CaAcN2H (R3m) was studied in r2SCAN+rVV10, where its cell volume per atom equals 15.2 Å³/atom.

Within G0W0@r2SCAN (with r2SCAN's spin-orbit coupling added), Cs2GeSe3 (C2/m) is found to have a computed min. direct gap (G0W0, incl. SOC) of 3.68 eV and a computed minimum direct gap minus fundamental gap from G0W0 with spin-orbit coupling of 0.11 eV.